formula & case & method & remark & reaction energy for separately adsorbed reactants and products [eV] \\
\hline
Langmuir–Hinshelwood step Co(acac)2* + O* → Co(acac)* + CH3C(O)2CHC(CH3)O* over Co(0001) & acac: acetylacetonate & rev-vdW-DF2 & this method puts whole depositions too far uphill & 1.01 \\